## Al4SiGe3P4 [Cm], -1% biaxial strain in the (001) plane
PBEsol results
lowest optical phonon frequency at Γ (imaginary shown as negative): 61.28 cm⁻¹

## Mo2W2Si7Ge [I4mm], at 1.5 GPa
PBEsol results
lowest optical phonon frequency at Γ (imaginary shown as negative): 153.4 cm⁻¹

## AgPtC4N4 [Cmcm]
PBEsol+SOC results
average DOS within approximately ±0.4 eV of the Fermi level: 0.303 states/eV per atom

## hafnium ditelluride (HfTe2) [P63mc], +2% biaxial strain in the (0001) plane, other dimensions held
optB88-vdW results
average DOS within approximately ±0.2 eV of the Fermi level: 0.170 states/eV per atom
strain energy: 7.603 meV per atom
average in-plane normal stress (+ tensile, − compressive): 1.841 GPa

## AlGaIn2As4 [I-4]
SCAN results
remark: doubtful: it includes the strain energy of another functional's geometry
heat of formation: -0.40 eV/atom

## CdZn2HgSTe3 [Amm2]
PBEsol results
bulk modulus K: 49 GPa

## Ga2Al3P3As2 [Imm2]
rSCAN results
remark: doubtful: it includes the strain energy of another functional's geometry
heat of formation: -0.62 eV/atom

## copper(I) dicyanamide (CuC2N3) [Cmcm]
RS-DDH results
calculated electronic band gap: 3.87 eV

## Ga2CuAuO4 [P-6m2], at 4 GPa
AM05 results
mean atomic volume: 11.2 Å^3/atom

## AgIrCa2N [P4/mmm]
r2SCAN results
mean atomic volume: 19.2 Å^3/atom

## HgNi2FeN [P4/mmm]
r2SCAN results
heat of formation: 0.00 eV/atom

## FeVSb [F-43m]
PBEsol results
mean atomic volume: 15.6 Å^3/atom

## VCsS2 [C2/c]
LDA results
average DOS within approximately ±0.2 eV of the Fermi level: 0.663 states/eV per atom
spin polarization around the Fermi energy: -60.33 %
max. atomic spin moment ms: 0.465 μB

## MgPt3In2 [P-3m1]
rMS-RPBEl results
average DOS within approximately ±0.2 eV of the Fermi level: 0.364 states/eV per atom

## AlBP2 [Pmn21], +1.5% uniaxial strain along [100]
HSE06 results
calculated smallest direct gap: 1.369 eV

## SnPtY [P63mc]
r²SCAN+SOC results
mean atomic volume: 22.1 Å^3/atom